Calculated properties

Measurements on BaB2O4 (β, R3) find a bulk modulus of 60.6 GPa. r2SCAN predicts that BBO [R-3c] has a K0 of 46 GPa. r²SCAN+rVV10 gives Y10O9(O2)6 [C2/m] a K0 of 150 GPa. r2SCAN predicts that Ca5MgMn11BeP12 [P1] has a K0 of 66 GPa. r2SCAN gives Cs11La13N2Se18S5 [Pm] a K0 of 32 GPa.